According to PBEsol, a single Rh adatom at an A step (with a square microfacet), with Zn in every second site of its edge, of Rh(111) (remark: the added element's arrangement is assumed) has an energy at the lower step edge relative to the terrace of -1.255 eV.